Simulation summary

Within PBEsol, GaAl2Mn (space group P42/mnm, tetragonal) (remark: doubtful) is found to have a formation energy referenced to the P42/mnm phases of MnGa3 and MnAl3 of -23.99 meV per atom.